Computed values

At the transition-state theory on HSE06-D3(BJ)//r2SCAN+rVV10 with a CCSD(T) cluster correction level, the etch step (*O)SiF(CH3)2 + HCl(g) → *OH + SiClF(CH3)2(g) (HCl breaking the last Si-O back bond) on α-cristobalite SiO₂(101) at a single-silanol coverage of 4.9 groups/nm² (1.63 nm² surface cell) (remark: r2SCAN+rVV10 missed its lab check on barriers) shows a log10 of the rate of crossing the barrier in s⁻¹ (from the gas at 1 Torr, per free site, 25 °C) of -16.0, a log10 of the rate of crossing the barrier in s⁻¹ (from the gas at 1 Torr, per free site, 250 °C) of -8.0, a log10 of the rate of crossing the barrier in s⁻¹ (from the gas at 1 Torr, per free site, 600 °C) of -3.7, a log10 of the rate constant of crossing the barrier in s⁻¹ (from the adsorbed state, 25 °C) of -12.2, a log10 of the rate constant of crossing the barrier in s⁻¹ (from the adsorbed state, 250 °C) of -1.8 and a log10 of the rate constant of crossing the barrier in s⁻¹ (from the adsorbed state, 600 °C) of 3.7.